DFT results

compound & space group & system & functional & remark & energy relative to the Cmc21 phase [meV atom⁻¹] \\
\hline
silicon monotelluride & Cmc21, No. 36 & P21 before optimization & DFT (LDA) & doubtful: it includes the strain energy of another functional's geometry & 0.010 \\
molybdenum diphosphide & C2/m, No. 12 & - & WC & doubtful: it includes the strain energy of another functional's geometry & 21.40 \\